DFT results

* Te in Pm-3m, Se substituting for Te, 1 in 64: r²SCAN substitutional energy 0.27 eV
* PbS in P2<sub>1</sub>/m, no. 11, Al substitutional on Pb (6-fold site), 1 out of 16: WC (remark: doubtful: it includes the strain energy of another functional's geometry) substitutional energy -0.34 eV
* Cd2Zn4S3Se3 in Pm, Sb substituting for Se (site 2 of 3), 1 in 6: r2SCAN+D3(BJ) substitutional energy 2.56 eV
* IrGe<sub>4</sub> in P3<sub>1</sub>21, no. 152, Pd substitutional on Ge (site 1 of 3), 1 out of 24: HSE06 (remark: doubtful: it includes the strain energy of another functional's geometry) substitutional energy -0.29 eV